We ran Boltzmann equation in r2SCAN on AgO (P21/c) and found that its share of the lattice thermal conductivity that is tunnelling between modes at 300 K by the Boltzmann equation in r2SCAN is 2.47 %, its ratio of the best direction's lattice thermal conductivity to the worst's at 300 K by the Boltzmann equation in r2SCAN is 1.56, its lattice thermal conductivity in its worst direction at 300 K by the Boltzmann equation in r2SCAN is 5.30 W/(m K), its mean width of the phonons, as a share of their frequency, at 300 K by the Boltzmann equation in r2SCAN is 1.40 %, its mean lattice thermal conductivity at 300 K by the Boltzmann equation in r2SCAN is 6.65 W/(m K) and its mean lattice thermal conductivity in r2SCAN at 300 K in grains of 50 nm is 4.6 W/(m K).